{"formula": "hydrogenated amorphous silicon carbonitride (SiCN:H) with 21% H (modelled as Si46N32C26H28)", "case": "reaction Si-H + HF → Si-F + H2 of one molecule with one Si-H bond, at one 1.49 Å bond picked as typical, with the attacked Si bonded to H at 1.49, N at 1.80, C at 1.88 and C at 1.96 Å, and the leaving H to 1 Si", "xc": "rev-vdW-DF2 on r2SCAN+rVV10 geometries", "remark": "not checked against measurements; the glass is a bond-switching model; this glass's gap and easiest reactions may be those of defects", "pre-reactive complex energy relative to the separated reactants (free molecule and empty glass) [eV]": -0.49}
{"formula": "amorphous In₂O₃", "case": "In atom (neighbours O at 2.05, 2.14, 2.19, 2.20 and 2.54 Å; H at 1.86 Å; nearest metal In at 3.13 Å; 1.86 Å from the defect) at interstitial H (charge -1; as H on metal; nearest metals In at 1.9 Å, In at 1.9 Å, In at 2.7 Å, In at 2.7 Å and In at 3.4 Å)", "xc": "DFT-r2SCAN", "remark": "such values missed their lab check, which had only other elements; a learned potential made the glass; usually not the lowest form at this charge; includes a lasting rearrangement of the glass; the sign means little, as η is near 1", "C_Q(¹¹⁵In) [MHz]": 221, "η_Q": 0.93}
{"formula": "B- and P-doped silica glass with B:P:Si = 3:2:14 (simulated as Si₂₈B₆P₄O₇₅)", "case": "reaction P=O + H2O → P(OH)-OH of one molecule with one P=O bond, at one 1.45 Å bond picked for a low transition state, with the attacked P bonded to 4 O, and the double bond's O to 1 P, before the molecule comes", "xc": "r2SCAN+rVV10", "remark": "the glass is a bond-switching model", "Bader charge on the attacked P atom [e]": 3.77, "Bader atomic charge of O in the double bond [e]": -1.47}
{"formula": "a-Si₃N₄ slab terminated by NH₂ (4.3 nm⁻²) and NH (4.3 nm⁻²)", "case": "tricarbonyl(1,3-cyclohexadiene)ruthenium adsorbed on a full inhibitor layer of acetylacetone (enol) (bound by Hacac + NH2* → C5H7O2* + NH3; 3.4 per nm²), 1.16 nm² cell", "xc": "HSE06-D3(BJ)//r2SCAN+rVV10", "remark": "not checked against measurements; one patch of a glass that a learned potential made; the slab has a lower form", "non-dissociative adsorption energy (negative if bound) [eV]": -0.62}